Simulation summary

amorphous Al2O3 with 7.2 OH/nm², reaction C8H11O3Si* + H2 → C8H12O3Si + H* at a full inhibitor layer of trimethoxy(phenyl)silane (bound by SiPh(OMe)3 + H* → SiC8H11O2* + CH4O; 1.8 per nm²), 1.11 nm² cell / r²SCAN+rVV10 (remark: this method missed its lab check on layers' densities and losses; crowded by its periodic images; one patch of a glass that a learned potential made; the slab has a lower form) / barrier height measured from the adsorbed state: 1.86 eV / transition-state level, with the zero of energy at the separated reactants: 1.77 eV
non-crystalline RuO2 skin on Ru(0001) carrying 3.8 OH groups per nm² (native oxide of ruthenium, modelled), reaction C4H12NOSi* + H* → C4H13NOSi at a full inhibitor layer of bis(dimethylamino)dimethylsilane (bound by SiMe2(NMe2)2 + H* → SiC4H12N* + C2H7N; 1.9 per nm²), 1.57 nm² cell / optB88-vdW//r²SCAN+rVV10 (remark: r2SCAN+rVV10 missed its lab check on layers' densities and losses; its electronic state is in doubt; one patch of a glass that a learned potential made) / energy barrier: 0.46 eV / reaction energy before product desorption: 0.34 eV / ΔE_rxn to the separated products: 2.11 eV / ΔE_des (gaseous product): 1.77 eV
2×1-reconstructed Ge(100) with both atoms of each dimer terminated by one H apiece, reaction Ge-H* + PH2(tBu) → Ge-tBu* + PH3 (PH2(tBu) = (tert-butyl)phosphine), 1.28 nm² cell / rev-vdW-DF2//r²SCAN+rVV10 (remark: r2SCAN+rVV10 missed its lab check on barriers; from a constrained structure, not a true saddle) / barrier height measured from the adsorbed state: 1.91 eV / transition-state level, with the zero of energy at the separated reactants: 1.59 eV
bare TiN(100), reaction C4H12NSi* → CH3* + C3H9NSi* at a full inhibitor layer of bis(dimethylamino)dimethylsilane (bound by SiMe2(NMe2)2 → SiC4H12N* + C2H6N*; 1.1 per nm²), 1.78 nm² cell / rev-vdW-DF2//r²SCAN+rVV10 (remark: r2SCAN+rVV10 missed its lab check on layers' densities and losses) / energy barrier: 1.73 eV
W(110)-(2×1)-O (0.5 ML, threefold hollow sites), reaction C4H9S* → C4H8 + S* + H* at a full inhibitor layer of butanethiol (bound by BuSH → C4H9S* + ½ H2; 5.3 per nm²), 1.70 nm² cell / rev-vdW-DF2//r²SCAN+rVV10 (remark: r2SCAN+rVV10 missed its lab check on layers' densities and losses; a higher saddle may lie on the way) / energy barrier: 1.74 eV
clean cobalt (0001) surface, reaction Ru(acac)3 → C15H20O6Ru* + H* (by C-H scission; Ru(acac)3 = tris(acetylacetonato)ruthenium), 1.47 nm² cell / rev-vdW-DF2//r²SCAN+rVV10 (remark: r2SCAN+rVV10 missed its lab check on barriers; a higher saddle may lie on the way; crowded by its periodic images; the adsorbed molecule has a nearly broken bond) / barrier height measured from the adsorbed state: 0.92 eV
GaN(0001), with OH on three in four of the top Ga atoms and H2O on the rest, reaction O-H* + Ru(tmm)(CO)3 → O-Ru(CO)3(tmm·H)* (Ru(tmm)(CO)3 = tricarbonyl(trimethylenemethane)ruthenium), 1.05 nm² cell / rev-vdW-DF2//r²SCAN+rVV10 (remark: r2SCAN+rVV10 missed its lab check on barriers; other bonds change too; the polar slab has an unscreened field; the slab has a lower form) / barrier height measured from the adsorbed state: 1.35 eV / transition-state level, with the zero of energy at the separated reactants: 0.94 eV
clean ruthenium (0001) surface, reaction imidazole → C3H3N2* + H* (by C-H scission), 1.01 nm² cell / rev-vdW-DF2//r²SCAN+rVV10 (remark: r2SCAN+rVV10 missed its lab check on barriers; a lower path may exist) / barrier height measured from the adsorbed state: 0.39 eV / transition-state level, with the zero of energy at the separated reactants: -1.31 eV
hydroxylated m-ZrO2(-111) slab carrying 4.5 bridging OH per nm², reaction Ru(C6H6)(chd) → Ru(C6H6)* + chd (Ru(C6H6)(chd) = (benzene)(1,3-cyclohexadiene)ruthenium), 1.33 nm² cell / optB88-vdW//r²SCAN+rVV10 (remark: r2SCAN+rVV10 missed its lab check on barriers; a lower path may exist) / barrier height measured from the adsorbed state: 1.99 eV / transition-state level, with the zero of energy at the separated reactants: 0.96 eV
amorphous MoO3 with 4.1 OH per nm² (a model of molybdenum's native oxide), carrying the product of O-H* + Ru(acac)2(CO)2 → O-Ru(acac)(CO)2* + Hacac, reaction Ru(acac)(CO)2* + H2 → RuH(CO)2* + Hacac, 1.46 nm² cell / r²SCAN+rVV10 (remark: not checked against measurements; a lower path may exist; one patch of a glass that a learned potential made; the precursor's own reaction is doubtful) / barrier height measured from the adsorbed state: 1.90 eV / transition-state level, with the zero of energy at the separated reactants: 1.85 eV
clean platinum (111) surface, reaction C4H7O* → C3H7* + CO* at a full inhibitor layer of butanal (bound by butanal → C4H7O* + ½ H2; 5.4 per nm²), 1.67 nm² cell / optB88-vdW//r²SCAN+rVV10 (remark: r2SCAN+rVV10 missed its lab check on layers' densities and losses; the reference surface relaxed to a lower form) / energy barrier: 1.74 eV
bare C54-TiSi2(001), reaction HfCp(OMe)3 → Hf(C5H5)(OMe)2* + OMe* (HfCp(OMe)3 = (cyclopentadienyl)trimethoxohafnium), 1.57 nm² cell / r²SCAN+rVV10 (remark: this method missed its lab check on barriers; other bonds change too; the slab has a lower form) / barrier height measured from the adsorbed state: 0.48 eV / transition-state level, with the zero of energy at the separated reactants: -3.06 eV